Calculated properties

## Ag5YBa2S6 [C2/m, monoclinic], neutral yttrium vacancy, yttrium-rich environment
r2SCAN results
defect formation energy: 8.08 eV

## wurtzite zinc oxide, oxygen-vacancy-assisted migration of oxygen-site nitrogen, singly positive
RPA+ on r2SCAN's orbitals results
remark: this method missed its lab check
migration barrier (within the (0 0 1) plane): 1.66 eV

## Y6Sr2BaO12 (10-10) surface [P-6, hexagonal], top layer 2 O, then BaY2, from the bulk band edges
HSE06 results
electron affinity: 2.50 eV

## VTa2C2 [C2/m, monoclinic]
r2SCAN results
computed band gap: 0.00 eV

## CuErS2 [Pnma, orthorhombic], hydrogen at an interstitial site, under the most favorable growth conditions for the defect
r2SCAN with HSE06 band edges results
formation energy with Fermi level in mid gap: 1.72 eV

## In0.75V0.25N [P63mc, hexagonal], random mixed crystal
r2SCAN results
mean nearest neighbour distances (In–N): 2.17 Å
mean nearest neighbour distances (V–N): 1.99 Å

## YBaKSi2O7 [P21/c, monoclinic], barium vacancy
DD-RSH-CAM results
transition level above valence band (-1/-2): 2.60 eV
transition level below conduction band (-1/-2): 6.04 eV

## ferroelectric lithium niobate, neutral niobium vacancy, niobium-rich environment
r2SCAN results
unrelaxed formation energy: 19.61 eV
change of net moment: 1 μB